r2SCAN+rVV10 run on amorphous SiO2 with 4.1 OH per 100 Å² of surface, reaction [C11H19O2]* + Ru(tmm)(CO)3 → [C11H19O2]Ru(tmm)(CO)2* + CO (Ru(tmm)(CO)3 = tricarbonyl(trimethylenemethane)ruthenium) at a full inhibitor layer of 2,2,6,6-tetramethyl-3,5-heptanedione (enol) (bound by Hthd + OH* → C11H19O2* + H2O; 1.4 per nm²), A = 1.45 nm² per cell (remark: not checked against measurements; an unconfirmed saddle; one patch of a glass that a learned potential made; the reference layer relaxed to a lower form; the slab has a lower form) finished: transition-state energy relative to the separated reactants = 1.94 eV, activation energy Ea referenced to the adsorbed state = 2.49 eV
optB88-vdW//r2SCAN+rVV10 run on amorphous Al2O3 with 7.2 OH per 100 Å² of surface, reaction Mo(CO)6 → Mo(CO)5* + CO at a full inhibitor layer of benzenethiol (bound by PhSH + OH* → C6H5S* + H2O; 2.7 per nm²), A = 1.11 nm² per cell (remark: not checked against measurements; an unconfirmed saddle; one patch of a glass that a learned potential made; the slab has a lower form) finished: transition-state energy relative to the separated reactants = 1.56 eV, activation energy Ea referenced to the adsorbed state = 2.64 eV
optB88-vdW//r2SCAN+rVV10 run on amorphous Si3N4 with 4.3×10¹⁴ cm⁻² NH2 and 4.3×10¹⁴ cm⁻² NH, reaction N-[C4H8O]* + Ru(EtCp)2 → N-Ru(EtCp)* + [C4H8O]EtCp* (Ru(EtCp)2 = bis(ethylcyclopentadienyl)ruthenium) at a full inhibitor layer of butanal (bound by butanal → C4H8O*; 0.9 per nm²), A = 1.16 nm² per cell (remark: not checked against measurements; a structure isn't fully relaxed; from a constrained structure, not a true saddle; its edge-sharing tetrahedra may be unusually reactive; one patch of a glass that a learned potential made; the slab has a lower form) finished: transition-state energy relative to the separated reactants = 4.34 eV, activation energy Ea referenced to the adsorbed state = 5.63 eV
RPBE//r2SCAN+rVV10 run on pristine W(110), reaction Ru(EtCp)(NC4H4) → Ru(EtCp)* + NC4H4* (Ru(EtCp)(NC4H4) = (ethylcyclopentadienyl)(pyrrolyl)ruthenium), A = 1.13 nm² per cell (remark: r2SCAN+rVV10 missed its lab check on barriers; a higher saddle may lie on the way) finished: transition-state energy relative to the separated reactants = -1.57 eV
ωB97M-V//r2SCAN+rVV10 run on amorphous HfO2 with 6.7 OH per 100 Å² of surface, reaction [C2F3O2]* + HfCp(NMe2)3 → NMe2* + [C2F3O2]Hf(C5H5)(NMe2)2* (HfCp(NMe2)3 = (cyclopentadienyl)tris(dimethylamido)hafnium) at a full inhibitor layer of CF3COOH (bound by CF3COOH + OH* → C2O2F3* + H2O; 4.2 per nm²), A = 1.19 nm² per cell (remark: not checked against measurements; an unconfirmed saddle; one patch of a glass that a learned potential made) finished: transition-state energy relative to the separated reactants = 0.21 eV, activation energy Ea referenced to the adsorbed state = 1.00 eV
r2SCAN+rVV10 run on pristine Ru(0001), reaction Hf(NMe2)4 → C8H23HfN4* + H* (by C-H scission; Hf(NMe2)4 = tetrakis(dimethylamido)hafnium) at a full inhibitor layer of chlorotrimethylsilane (bound by SiMe3Cl → SiC3H8Cl* + ½ H2; 1.9 per nm²), less one molecule per cell,, A = 1.57 nm² per cell (remark: not checked against measurements; the inhibitors move aside, over an unknown barrier; the reference layer relaxed to a lower form) finished: transition-state energy relative to the separated reactants = -2.08 eV, activation energy Ea referenced to the adsorbed state = 0.39 eV, ΔE‡ shift of the TS level by the inhibitor (inhibited − uninhibited, best site on each) = 1.50 eV, reaction energy from the separated reactants to the adsorbed products = -2.86 eV